compound, space group, theory, mean atomic volume [Å³/atom]
Sc2Rh4Au2B, "I4/mmm, no. 139", r²SCAN+SOC, 14.8
Zr5C4, R-3m, r²SCAN, 14.6